Simulation summary

Within r2SCAN+U, tetragonal Cr1 O6 Sb1 Tc1 (P4_2nm) is found to have a highest magnetic moment on any atom of 2.39 Bohr magnetons, a magnetisation μ0M of 0.00 T and an E(lowest non-FM order) − E(FM) of -47.4 meV per magnetic atom.
tetragonal Cs1 Na1 Te1 (P4/nmm) was studied in an optimally tuned hybrid with spin-orbit coupling, where its calculated band gap Eg equals 3.59 eV.
Within r2SCAN+rVV10, RaAl2Se4 (I422) is found to have a net magnetization of 0.00 μB/atom.
Within r2SCAN meta-GGA, cubic Cu1 F6 Rb2 Tl1 (Fm-3m) is found to have a formation energy of -2.35 eV atom⁻¹.